{"compound": "CoMnRh2O6", "space_group": "R3", "method": "r2SCAN+U", "incompressibility [GPa]": 190}
{"compound": "CsK2LaCl6", "space_group": "Fm-3m", "method": "r2SCAN+rVV10", "magnetic moment [Bohr magnetons per atom]": 0.00}
{"compound": "Ga₃PSe₃", "space_group": "No. 7", "method": "hybrid DFT (HSE06)", "computed E_gap [eV]": 1.91}
{"compound": "GdLu2ScO6", "space_group": "P-1", "method": "DFT (PBE)", "computed minimum direct band gap [eV]": 3.64}
{"compound": "rubidium potassium aluminum fluoride Rb₂KAlF₆", "space_group": "No. 225", "method": "DFT (r2SCAN)", "volume per atom [Å^3/atom]": 16.2}
{"compound": "manganese cobalt silicide Mn₃Co₂Si₃", "space_group": "No. 224", "method": "DFT (PBE)", "magnetic moment [Bohr magnetons per atom]": 0.38}
{"compound": "iron cobalt silicide FeCoSi", "space_group": "No. 62", "system": "NSP calculation", "method": "DFT (r2SCAN)", "volume per atom [Å^3/atom]": 10.3}
{"compound": "Na3As", "space_group": "P63/mmc", "method": "HSEsol", "heat of formation [eV/atom]": -0.48, "observed": "formation enthalpy = -217.7 kJ/mol"}
{"compound": "HgHCl", "space_group": "P4/nmm", "method": "hybrid DFT (HSE06)", "computed minimum direct band gap [eV]": 5.31}
{"compound": "calcium molybdenum oxide CaMoO₄", "space_group": "No. 63", "method": "DFT (r2SCAN)", "magnetic moment [Bohr magnetons per atom]": 0.00}
{"compound": "gold chloride AuCl₃", "space_group": "No. 14", "method": "r2SCAN+rVV10", "magnetic moment [Bohr magnetons per atom]": 0.00}
{"compound": "osmium boride OsB₂", "space_group": "No. 194", "method": "DFT (r2SCAN)", "heat of formation [eV/atom]": -0.22}